{"compound": "BaCuN", "space_group": "P42/mmc", "method": "DFT-r2SCAN", "width of hyperbolic range [eV]": 0.04, "mean interband ε2 from 800 to 2500 nm": 3.0}
{"compound": "Ca3RhCu", "space_group": "Pmmn", "method": "DFT-r2SCAN", "width of hyperbolic range [eV]": 0.00, "mean interband ε2 from 800 to 2500 nm": 26}
{"compound": "ZrPtZn2", "space_group": "Cmcm", "method": "DFT-r2SCAN", "width of hyperbolic range [eV]": 0.00, "mean interband ε2 from 800 to 2500 nm": 40}
{"compound": "Ni9InSi2", "space_group": "P4/mmm", "method": "DFT-r2SCAN", "width of hyperbolic range [eV]": 0.00, "mean interband ε2 from 800 to 2500 nm": 62}
{"compound": "La2PdPt4Al3", "space_group": "P-4m2", "method": "DFT-r2SCAN", "width of hyperbolic range [eV]": 0.00, "mean interband ε2 from 800 to 2500 nm": 45}
{"compound": "LaAuGe", "space_group": "P63mc", "method": "DFT-r2SCAN", "width of hyperbolic range [eV]": 0.00, "mean interband ε2 from 800 to 2500 nm": 24}
{"compound": "NbVAl2", "space_group": "I4/mmm", "method": "DFT-r2SCAN", "width of hyperbolic range [eV]": 0.00, "mean interband ε2 from 800 to 2500 nm": 48}
{"compound": "Cu15Ga4Si", "space_group": "P4/mmm", "method": "DFT-r2SCAN", "width of hyperbolic range [eV]": 0.00, "mean interband ε2 from 800 to 2500 nm": 18}
{"compound": "BaAsN", "space_group": "C2/m", "method": "r2SCAN+rVV10", "width of hyperbolic range [eV]": 0.96, "mean interband ε2 from 800 to 2500 nm": 9.2}
{"compound": "AgAu7Ga3", "space_group": "C2/m", "method": "DFT-r2SCAN", "width of hyperbolic range [eV]": 0.00, "mean interband ε2 from 800 to 2500 nm": 54}
{"compound": "YMg6Ag6", "space_group": "Immm", "method": "DFT-r2SCAN", "width of hyperbolic range [eV]": 0.00, "mean interband ε2 from 800 to 2500 nm": 48}
{"compound": "Pt2SnSb", "space_group": "P-6m2", "method": "DFT-r2SCAN", "width of hyperbolic range [eV]": 0.00, "mean interband ε2 from 800 to 2500 nm": 34}
{"compound": "Mg8Pd2In", "space_group": "C2/m", "method": "DFT-r2SCAN", "width of hyperbolic range [eV]": 0.00, "mean interband ε2 from 800 to 2500 nm": 64}
{"compound": "NdCo4B", "space_group": "P6/mmm", "method": "DFT-r2SCAN", "width of hyperbolic range [eV]": 0.00, "mean interband ε2 from 800 to 2500 nm": 46}
{"compound": "Ir2B", "space_group": "P63/mmc", "method": "DFT-r2SCAN", "width of hyperbolic range [eV]": 0.00, "mean interband ε2 from 800 to 2500 nm": 26}
{"compound": "Ta2Nb2Rh", "space_group": "I4/mmm", "method": "DFT-r2SCAN", "width of hyperbolic range [eV]": 0.00, "mean interband ε2 from 800 to 2500 nm": 73}